When Ga on N's site in wurtzite GaN [P63mc] (charge -1, spin 1/2, about Cs symmetry, nucleus: Ga with 3 N at 1.94 to 1.99 Å and 1 Ga at 2.22 Å, 2.22 Å from the atom with the most spin, mean of 2 alike) is calculated with r2SCAN on HSE06 geometries, the quadrupole coupling eQVzz/h of ⁶⁹Ga is -19.0 MHz and the net spin on the atom (in its Voronoi cell) is 0.062 electrons.
When a vacancy on the gallium sublattice in InGaZnO₄ [P2/m, monoclinic] (Ga and Zn ordered in rows, charge 0, spin 1/2, about C1 symmetry, nucleus: Ga with 4 O at 1.78 to 1.89 Å, 4.01 Å from the atom with the most spin) is calculated with PBEsol on HSE06 geometries (remark: the state is in doubt), the quadrupole coupling eQVzz/h of ⁶⁹Ga is -21.8 MHz and the net spin on the atom (in its Voronoi cell) is 0.000 electrons.
We ran r2SCAN on HSE06 geometries on a magnesium substitutional on gallium in beta-Ga₂O₃ [C2/m, monoclinic] (charge 0, spin 1/2, on the Ga site with 6 O at a mean 2.00 Å, about C1 symmetry, nucleus: Ga with 4 O at 1.81 to 1.92 Å, 1.92 Å from the atom with the most spin) and found that its quadrupole coupling eQVzz/h of ⁶⁹Ga is 29.4 MHz and its net spin on the atom (in its Voronoi cell) is -0.006 electrons.